cubic iron platinum (FePt) [Pm-3m] by SevenNet-0 (machine-learned potential) (remark: not the ground state; without LO-TO splitting) -> highest zone-center phonon frequency 163 cm-1
Mo2ReS3Se3, sheet, +0.75% biaxial strain in its plane by GGA-PBEsol (remark: doubtful) -> work function 4.1 eV